DFT results

1. Nb8CuRh7 [C2/m], far pair: r2SCAN minimum distance between the two copper atoms 4.801 angstrom